Within PET-OMAD-S+D3(BJ) (machine-learned potential), a sheet of 2H-SnS2 (P-3m1) (1 layer) is found to have a cleavage energy of 0.49 J/m2.
The (110) facet of SrAg<sub>2</sub> (No. 74) (8.2 Å slab) was studied in PBE+D3(BJ), where its density of electronic states g(E) within roughly 0.2 eV on either side of the Fermi level equals 0.487 states/eV per atom.
The (100) surface of PdPtGeSi (Pmn21) (5.4 Å film) was studied in rev-vdW-DF2 (remark: doubtful: it includes the strain energy of another functional's geometry), where its E<sub>surf</sub> equals 1.52 J/m2.
Within DFT (PBE), the (010) facet of PtAuSn<sub>8</sub> (No. 21) (5.9 Å slab) is found to have an E<sub>surf</sub> of 0.25 J/m2.
The (110) facet of W<sub>2</sub>CoNi (No. 47) (6.4 Å slab) was studied in AM05 (remark: doubtful: it includes the strain energy of another functional's geometry), where its E<sub>surf</sub> equals 3.21 J/m2.
Within DFT (PBE), a neutral As-on-P antisite (site 1 of 3) in Nb2AsP (Cm) (36-atom cell) is found to have a density of electronic states g(E) within roughly 0.4 eV on either side of the Fermi level of 0.293 states/eV per atom.
A neutral Mg vacancy in MgHgTe2 (R3m) (28-atom cell, from the pure elements) was studied in LAK (remark: doubtful: it includes the strain energy of another functional's geometry), where its E<sub>form</sub> equals 3.45 eV.
A sheet of TiSSe (P3m1) (3 layers) was studied in r2SCAN meta-GGA, where its density of electronic states g(E) within roughly 0.2 eV on either side of the Fermi level equals 0.178 states/eV per atom.
The (10-10) surface of ZrTiN2 (R-3m) (4.5 Å film) was studied in DFT (PBEsol), where its E<sub>surf</sub> equals 2.94 J/m2.
Within optB86b-vdW, a neutral Ga vacancy (site 3 of 4) in Ga4TeSeS2 (P3m1) (32-atom cell, from the pure elements) (remark: doubtful: it includes the strain energy of another functional's geometry) is found to have an E<sub>form</sub> of 2.71 eV.
Within LAK, a Bi<sub>Te</sub> center in ordered CdSe<sub>0.5</sub>Te<sub>0.5</sub> (No. 31) (12.5% Bi-doped) is found to have a net spin magnetization integrated over the cell of 1 μ_B and a highest spin magnetic moment among all atomic sites of 0.441 μ_B.
Zr<sub>5</sub>CN<sub>4</sub> (No. 139) was studied in DFT-LDA (remark: doubtful: it includes the strain energy of another functional's geometry), where its ΔE<sub>f</sub> equals -2.00 eV per atom.